First-principles data

- Ta at the Σ17 (530)[001] symmetric tilt grain boundary in bcc Mo, 1.15 solute atoms per nm²: PBEsol (remark: the same calculation in r2SCAN missed its lab check) segregation energy at the most stable site, relative to the most stable site in bulk Mo (negative = bound) -0.08 eV